DFT results

compound	symmetry	theory	formation energy [eV per atom]
AlZnAsS	Pmn21	DFT-HSE06	-0.8